CHF2* → CF2* + H* on Ir(211); RPBE//rev-vdW-DF2 (remark: not checked against measurements); reaction energy (each species adsorbed separately) -0.71 eV
4H-SiC, interstitial B atom, lowest-energy state along the hop path; r2SCAN (remark: a rival form or path lies close; not checked against measurements); lowest principal value of the elastic dipole (positive if it expands the crystal) (charge +3, Fermi level at the valence band top) -6.5 eV; middle principal value of the elastic dipole (positive if it expands the crystal) (charge +3, Fermi level at the valence band top) 7.3 eV; highest principal value of the elastic dipole (positive if it expands the crystal) (charge +3, Fermi level at the valence band top) 7.3 eV
gas-phase OH⁺ formation via e⁻ + TiCl(OH)2 → TiCl(OH) + OH⁺ + 2e⁻; r²SCAN-D4//ωB97X-D3(BJ) (remark: not checked against measurements); thermochemical threshold energy at 0 K 18.07 eV
amorphous Al2O3 surface at a coverage of 7.2 F atoms per nm², surface Al atom (bonded to F and 3 O, and to Cl of the adsorbate; 1.6 Å below the adsorbate-free surface's top heavy atom) beside intact adsorbed AlMe2Cl, at a coverage of 0.90/nm²; r²SCAN+rVV10 (remark: one small patch, and a learned potential made the glass; the surface is metastable, as it has a lower form; a bond of the surface opens); bond length Al-F 1.81 Å; shortest bond length Al-O 1.83 Å; longest bond length Al-O 1.94 Å; bond length Al-Cl (to the adsorbate) 2.30 Å
Si(100)-(2×1):H with one H per dimer atom versus amorphous SiO2 with 4.1 OH nm⁻², initial uptake of HfCl4 after the inhibitor acetic acid (100 Pa; a full layer wherever it stays), 10 Pa precursor partial pressure; transition-state theory on r²SCAN+rVV10 (no better than guessing on published processes) (remark: this method missed its lab check on sticking probabilities; first steps on ideal surfaces, not a film's selectivity; one patch of a glass that a learned potential made; the limits are for a further step that takes 1 s or no time; the slab has a lower form; this approach missed its lab check on selectivity; uptake on SiO2 may be too low); lower limit of log10 of the uptake rate on H-terminated Si over that on SiO2 (150 °C) -20.1; lower limit of log10 of the uptake rate on H-terminated Si over that on SiO2 (250 °C) -14.1; upper limit of log10 of the uptake rate on H-terminated Si over that on SiO2 (150 °C) -11.2; upper limit of log10 of the uptake rate on H-terminated Si over that on SiO2 (250 °C) -9.0
surface reaction MoO(NH)(OH)Cl(ads) → MoO(OH)Cl(ads) + NH(ads) on Mo/N-terminated β-Mo2N(001); r²SCAN+rVV10//rev-vdW-DF2 (remark: this method puts whole depositions too far uphill); reaction energy (each species adsorbed separately) 0.36 eV
amorphous HfO2 with 6.7 OH per nm², reaction O-[C3H7Cl2Si]* + HfCp(NMe2)3 → O-Hf(C5H5)(NMe2)2* + [C3H7Cl2Si]NMe2* (HfCp(NMe2)3 = (cyclopentadienyl)tris(dimethylamido)hafnium) at a full inhibitor layer of trichloro(propyl)silane (bound by Si(nPr)Cl3 + H* → SiC3H7Cl2* + HCl; 2.5 per nm²), less one molecule per cell,, 1.19 nm² cell, gas at 10 Pa; transition-state theory on HSE06-D3(BJ)//r²SCAN+rVV10 (remark: not checked against measurements; one patch of a glass that a learned potential made; other bonds change too; with estimated vibrations); log10 of the net rate per site in s⁻¹, ignoring competing reactions (150 °C) -19.5; log10 of the net rate per site in s⁻¹, ignoring competing reactions (250 °C) -17.2; log10 of the net rate per site in s⁻¹, ignoring competing reactions (350 °C) -15.5
an O vacancy near the interface of HfO2 on Si(001), 5.3 Å into the amorphous HfO2 from interface 1, the upper (001) face of Si against HfO2, at a site bonded to 3 Hf; HSE06 (remark: one site in one model; one charge is only metastable; the glass itself may hold the carrier; this method missed its lab check; includes rebonding); vertical level above valence band of Si (charge 0 to +1) 0.57 eV; relaxation energy after the vertical transition (charge 0 to +1) 1.10 eV; mass-weighted displacement ΔQ between the charge states (+1/0) 7.9 amu^½ Å